Computed values

the reaction Ir(cyclo[CH2CHCHCHCHCH])(EtCp)* → Ir(EtCp)* + cyclo[CH2CHCHCHCHCH]* on Ir(211) / optB88-vdW//rev-vdW-DF2 (remark: this method puts whole depositions too far uphill) / reaction energy with each species adsorbed separately: -0.74 eV
amorphous ternary oxide containing indium and gallium in a mole ratio of 1 to 2, In atom (bonded to 6 O; 3.95 Å from the defect) at interstitial H (charge -1; as H on metal; nearest metals In at 1.8 Å, Ga at 2.1 Å, Ga at 3.1 Å, Ga at 3.4 Å and Ga at 3.7 Å) / r2SCAN meta-GGA (remark: such values missed their lab check, which had only other elements; a learned potential made the glass; usually not the lowest form at this charge) / ¹¹⁵In C_Q: 93 MHz / asymmetry η_Q of the quadrupole coupling tensor: 0.77
amorphous SiO2 surface bearing 4.1 OH groups per nm², reaction C8H11O3Si* + H* → C8H12O3Si at a full inhibitor layer of trimethoxy(phenyl)silane (bound by SiPh(OMe)3 + H* → SiC8H11O2* + CH4O; 2.1 per nm²), surface cell area 1.45 nm² / transition-state theory on optB88-vdW//r2SCAN+rVV10 (remark: r2SCAN+rVV10 missed its lab check on layers' densities and losses; one patch of a glass that a learned potential made; the reference surface relaxed to a lower form; the slab has a lower form; with estimated vibrations) / log10 of the net turnover frequency in s⁻¹ at 150 °C, neglecting competing reactions: -16.2 / log10 of the net turnover frequency in s⁻¹ at 250 °C, neglecting competing reactions: -9.4 / log10 of the net turnover frequency in s⁻¹ at 350 °C, neglecting competing reactions: -4.8 / log10 of the net turnover frequency in s⁻¹ at 450 °C, neglecting competing reactions: -1.5
rutile-based superlattice of TiO2 and GeO2 layered parallel to the (001) plane, fully relaxed P21/c cell, repeat of 2 + 1 cation layers / DD-PBE0 on r2SCAN+rVV10 geometries (remark: not checked against measurements) / theoretical electronic band gap: 2.8 eV
N2O adsorbed on fluorinated β-Ga2O3(010), with 2.9 terminal F and 8.7 bridging F per nm², coverage 0.73 per nm², intact / r2SCAN+rVV10 (remark: the surface is metastable, as it has a lower form) / net Bader charge of the adsorbate: 0.06 e / vacuum level shift ΔE_vac due to adsorption: -0.38 eV
gas-phase reaction TiCp(NEtMe)3 → TiCp(NEtMe)2 + NEtMe / ωB97M(2)//PBE0-D3(BJ) (remark: not checked against measurements) / bond dissociation enthalpy at 298 K: 296.1 kJ/mol
sphalerite-type AlN with Sc occupying 16.7% of the cation sublattice, zero pressure, one Al40Sc8N48 SQS / DFT-LDA (remark: the same calculation in HSE06 missed its lab check) / theoretical electronic band gap (counting any defect levels): 3.1 eV
surface-hydroxylated (0001) α-Al2O3 (areal density of bridging OH = 15.3 nm⁻²), F atom (in F5W; bonded to W) of the adsorbed product of the step O-H* + WF6 → O-WF5* + HF, coverage 0.73 × 10¹⁴ cm⁻² / r2SCAN on r2SCAN+rVV10 geometries (remark: the product may have lower forms; less sure, as electrons probably drifted into a level that the hole pulls down) / q_Bader(F) with the core hole (hole charge included): 0.05 e / screening electrons gained by the adsorbate with the core hole (Bader count, which overstates charge transfer): 0.32